Task: estimate the r2SCAN result for the molybdenum tungsten nitride Mo3WN2 [Pmm2] (+2% uniaxial deformation along [001]).
Answer: frequency of the lowest Γ-point optical mode (negative values denote imaginary frequencies) 125.4 cm-1

Q: What does rVV10 give for Pb3Zn3TeSe5 [Cm]?
A: The formation energy per atom is -0.37 eV/atom.

Q: What does PBEsol give for Cs2CoClF5 [I4mm]?
A: The largest local magnetic moment (spin contribution) is 0.772 μ_B.

Q: What does PBEsol+D3(BJ)-ATM+SOC give for CsAgPo [P4/nmm] (+1% biaxial strain in the (001) plane)?
A: The mean atomic volume is 34.3 Å3/atom.

Task: estimate the SOGGA result for Ca2NaPO [P4/mmm].
Answer: frequency of the lowest Γ-point optical mode (negative values denote imaginary frequencies) 91.14 cm-1

Q: What does r2SCAN give for Hg7S5Te2 [R3m]?
A: The frequency of the lowest Γ-point optical mode (negative values denote imaginary frequencies) is 10.50 cm-1.

Q: What does r2SCAN give for GaB3Sb2As2 [Cm]?
A: The Ga-site bond length averaged over the 4 nearest neighbours is 2.469 Å.

Q: What does HSE06 give for the cobalt hafnium niobium silicide Co4HfNbSi4 [Cmmm] (+0.8% uniaxial deformation along [100])?
A: The computed VBM–CBM gap is 0.00 eV.

Task: estimate the PET-OMAD-S (machine-learned potential) result for the Ru-Rh-Ga compound RuRh3Ga4 [P4/mmm] (remark: without LO-TO splitting).
Answer: highest optical phonon frequency at Γ 239 cm-1

Q: What does r2SCAN give for TiSi2C3 [P3m1] (remark: doubtful)?
A: The CBM effective mass is 0.78 m_0.

Q: What does HSE06+D3(BJ) give for the mercury gallium chloride HgGaCl4 [P-1]?
A: The mean atomic volume is 26.9 Å3/atom.

Q: What does PBEsol give for Mg2Cd2ZnTe5 [R3m]?
A: The hole conductivity effective mass (directional harmonic mean) is 0.245 m_0, the G_H is 13.97 GPa, the aggregate Young's modulus Y (VRH) is 37.57 GPa, the elastic stiffness c11 is 62.36 GPa and the elastic stiffness c12 is 30.51 GPa.

Q: What does HSEsol give for the potassium sodium thallium silicide KNaTl2Si2 [P4mm]?
A: The computed VBM–CBM gap is 0.00 eV.

Task: estimate the PET-OMat-S (machine-learned potential) result for the Ag-Cu-Sn compound AgCu2Sn [Amm2].
Answer: formation energy per atom 0.05 eV/atom

Q: What does SevenNet-0 (machine-learned potential) give for YAuP2 [I-4m2] (remark: without LO-TO splitting)?
A: The highest optical phonon frequency at Γ is 388 cm-1.

Task: estimate the mTASK result for Tl2LiAgThO4 [Cm] (remark: doubtful).
Answer: CBM effective mass 1.15 m_0